formula  symmetry  system  theory  result
Pb2ZnO3  No. 12  -  DFT (r2SCAN)  E_f -1.27 eV/atom
Ag2NiSn  No. 6  +2.25% (001) biaxial strain, out-of-plane dimension fixed  DFT (PBEsol)  theoretical band gap 0.00 eV
Al2B3N4Sb  No. 8  -  DFT (PBEsol)  ⟨d⟩ from the Sb site to its 2 NNs 2.519 angstrom
In2GaAlSb4  P3m1  -  DFT (PBE)  mean atomic volume 33.2 Å³ per atom
AuCu3-type ScGa3  -  -  AM05  Poisson's ratio (Hill) 0.263; polycrystalline longitudinal elastic wave velocity v_l 4.789 km/s; polycrystalline shear wave velocity 2.716 km/s; Debye temperature (elastic) 352.6 K
TiTa  No. 156  P = 3 GPa  DFT (PBEsol)  mean atomic volume 17.1 Å³ per atom
Sn2GeC  P-4m2  -2% biaxial strain in the (001) plane  revPBE  theoretical band gap 0.00 eV
Sc3AlO6  No. 8  -  DFT (LDA)  hole effective mass m_h* harmonically averaged over directions 2.401 m_e